Simulation summary

According to DFT-PBEsol, CrBiTe₂ (space group R-3m) (pressure: 1.5 GPa) (remark: doubtful: a reported test of magnetic order or of stability may not show what is said of it) has a net magnetic moment μ of 0.0 μB/atom.

At the PET-MAD-S 1.6 (machine-learned potential) level, Ca2Au2Ag3 (space group C2/m) shows an enthalpy of formation of -0.4 eV per atom.

According to DFT-HSE06, BaLaFeBiO6 (space group Cm) has a calculated energy band gap of 0.0 eV.

According to DFT-HSE06, Y₅O₇ (space group C2/m) (+4.5% strain applied along the [010] axis) has a calculated energy band gap of 0.0 eV.

According to DFT-PBEsol, K₂HfHF₅ (space group Amm2) (pressure: 8 GPa) has a volume per atom of 12 Å3/atom.

At the DD-r²SCANH level, SrPdBr₆ (space group R-3) (+2% strain along the [1-100] axis, no transverse cell relaxation) shows a calculated energy band gap of 2.1 eV.

According to DFT-HSE06, yttrium oxytungstate (Y₂WO₆) (space group C2/m) has a calculated energy band gap of 3.4 eV.

At the HSEsol level, Ge₂SnSSe₂ (space group C2) (C2 ordering, 56% unlike pairs) shows a calculated energy band gap of 0.3 eV.

At the DFT-r2SCAN level, CaCoNiSi₂ (space group I-4) (remark: doubtful: the cells may be in different spin or electronic states, so their differences needn't come from the stated change) shows an energy relative to the ordered I-4m2 structure of -18.35 meV/atom.

At the DFT (LDA) level, CdRhTe (space group F-43m) shows a DOS near E_F (about ±0.2 eV) of 0.581 states/eV per atom and an average Fermi velocity of 5.328 10⁵ m/s.

According to vdW-DF2, C₄H₁₀N₄Se₂ (space group P-1) (pressure: 4 GPa) (remark: doubtful) has an orientationally averaged effective hole mass (harmonic average) of 1.553 mₑ.

According to DFT (LDA), Tl₂ZnF₄ (space group I4/mmm) has a calculated energy band gap of 3.5 eV.